Calculated properties

| Formula | Symmetry | Theory | Plasma energy of the free electrons [eV] |
|---|---|---|---|
| Li2PtIn | #216 | r2SCAN, from the optical spectrum | 7.26 |
| CoNiSi | #62 | r2SCAN, from the optical spectrum | 2.00 |
| Tm3NiSi3 | #12 | r2SCAN, from the optical spectrum | 2.46 |
| Sc6CN2 | C2/m | r2SCAN, from the optical spectrum | 2.86 |
| V6GeC3 | #11 | r2SCAN, from the optical spectrum | 2.75 |
| CaAu6Bi2 | #156 | r2SCAN, from the optical spectrum | 2.26 |
| LaGaBiSb | #20 | r2SCAN+rVV10, from the optical spectrum | 3.34 |
| La3P2Te | #12 | r2SCAN, from the optical spectrum | 3.34 |